DFT results

Compound, Symmetry, Case, Method, Remark, Result
Si(100)-(2×1):H with one H per dimer atom, -, "reaction Hf(MeCp)2Me(OMe) → Hf(MeCp)2(OMe)* + Me* (opening one of the surface's Si-Si bonds; Hf(MeCp)2Me(OMe) = methoxo(methyl)bis(methylcyclopentadienyl)hafnium), 1.18 nm² supercell", rev-vdW-DF2//r2SCAN+rVV10, not checked against measurements, E(adsorbed products) − E(separated reactants) -0.62 eV
Σ5 (210)[001] symmetric tilt grain boundary in CsCl-type NiAl, -, -, DFT (r2SCAN), not checked against measurements, W_sep 3.28 J/m2
gaseous FeCpH(CO)2, -, name: dicarbonyl(cyclopentadienyl)hydridoiron, binary-encounter-Bethe (BEB) theory on Hartree-Fock orbitals with an ωB97M-V threshold, not checked against measurements; Hartree-Fock's electronic state may differ from DFT's, total ionisation cross section σ_ion for 50 eV electrons 17.3 Å²; total ionisation cross section σ_ion for 70 eV electrons 18.9 Å²; total ionisation cross section σ_ion for 100 eV electrons 19.0 Å²; total ionisation cross section σ_ion for 200 eV electrons 15.9 Å²; total ionisation cross section σ_ion for 500 eV electrons 9.86 Å²; total ionisation cross section σ_ion for 1000 eV electrons 6.12 Å²
"hydroxylated α-Al2O3(0001), with 15.3 bridging OH per nm²", -, "Cl atom (bonded to Si; accepting 2 H bonds from O; one of 2 alike) of intact adsorbed Si2Cl6, coverage 0.73 per nm²", PBEsol ΔSCF on r2SCAN+rVV10 geometries, "not checked against measurements; partly dissociated, with a bond stretched by over 18%; a bond of the surface opens", ΔBE(Cl 2p3/2) vs. Cl bonded to Si in Si₂Cl₆(g) -4.14 eV
amorphous In-Zn-O with In:Zn = 1:1, -, "Zn atom (bonded to 4 O; 2.74 Å from the defect) at an O vacancy (charge 0; the missing O was bonded to 1 In and 3 Zn; nearest metals Zn at 1.5 Å, Zn at 1.7 Å, Zn at 1.7 Å, Zn at 2.7 Å and In at 3.0 Å)", HSE06 on r2SCAN geometries, "such values missed their lab check; a learned potential made the glass; it may ionize in a larger cell; includes a lasting rearrangement of the glass; the sign means little, as η is near 1", ⁶⁷Zn NQCC (C_Q) -19.3 MHz
amorphous In-Ga-Zn-O (In:Ga:Zn = 4:1:1), -, "O atom (bonded to 3 In and 1 Zn; 3.21 Å from the defect) at interstitial H (charge -1; as a hydroxyl; nearest metals Ga at 2.5 Å, In at 2.6 Å, In at 2.7 Å, Ga at 2.8 Å and In at 3.1 Å)", DFT (r2SCAN), "not checked against measurements; a learned potential made the glass; metals trap two of the electrons, and in HSE06 such forms are almost never as stable as charge +1; includes a lasting rearrangement of the glass; without the cell's charged background, about 0.2 eV higher per unit of positive charge; with the core hole its sign may differ", "O 1s binding energy shift in the initial-state approximation, relative to the O mean in the pristine film 0.03 eV; change in the atom's initial-state O 1s binding energy on introducing the defect -0.10 eV"
water-induced Si–O bond scission in aqueous Si(OH)₃-OSiH₃ (a molecular model of SiO₂), -, "neat H₂O, associative path, 2 added explicit H₂O", LC-ωPBE-D3(BJ)/SMD//B3LYP-D4, this method missed its lab check; the change with temperature is unreliable, log10 of the per-bond transition state theory rate in s⁻¹ at 80 °C in pure H2O -2.7; log10 of the per-bond transition state theory rate in s⁻¹ at 160 °C in pure H2O -1.8
organosilicate glass (SiCOH) with two methyl groups to three Si (modelled as Si27C18O45H54), -, "reaction Si-CH3 + H2S → Si-SH + CH4 of one molecule with one Si-CH3 bond, at one 1.84 Å bond picked as typical, with the attacked Si bonded to 3 O and 1 C, and the leaving C to 3 H and 1 Si at angles of 111°, 111° and 111° to the bond", rev-vdW-DF2 on r2SCAN+rVV10 geometries, the same calculation in r2SCAN+rVV10 missed its lab check on reaction energies; the glass is a bond-switching model, "reaction energy (relative to the gas-phase molecule and pristine glass, by-product in the gas phase, negative if exothermic) -0.60 eV"
TiNiSi-type LaPtSn, Pnma, "r2SCAN structure, axes b < a < c", DFT (PBEsol), -, average Fermi velocity 3.46 ×10⁵ m/s
4H-SiC, -, "vacancy on the Si sublattice (VSi), 4H polytype, charge -1, spin 3/2, on the hexagonal site of Si, about C3v symmetry, nucleus: C with 4 Si at 1.88 to 1.91 Å, 2.96 Å from the atom with the most spin, mean of 3 alike", r2SCAN on HSE06 geometries, -, site spin magnetisation (Voronoi-cell integration) 0.032 electrons
low-density non-crystalline InGaZnO₄ (mass density 4.75 g/cm³), -, "Zn atom (bonded to 4 O at 1.90 to 2.09 Å), sample 2, generated by quenching, no defect introduced", LAK on r2SCAN geometries, such values missed their lab check; a learned potential made the glass, ⁶⁷Zn NQCC (C_Q) 23.0 MHz
gaseous YBr2(NH2), -, name: amidodibromoyttrium, ωB97M-V//ωB97X-D3(BJ), -, N 2p contribution to the orbital from which the electron is removed in vertical ionisation 88 %; Y 4d contribution to the orbital from which the electron is removed in vertical ionisation 9 %; root-mean-square radius of the orbital emptied on vertical ionisation 1.2 Å